Simulation summary

According to optB88-vdW//rev-vdW-DF2, the reaction MoO2(acac)2* → MoO(acac)2* + O* on Mo(321) precovered with 5.4 CH3 per nm² (1.67 nm² cell, acac: acetylacetonate) (remark: the same calculation in rev-vdW-DF2 missed its lab check on clean surfaces' barriers; the barrier may be far too high, as the path may not begin at the reactant's lowest pose; the layer rearranges into a higher form than its reference, and a lower one may exist; the search may have missed a lower arrangement of the layer) has a TS energy vs. gas-phase reactant of -3.34 eV.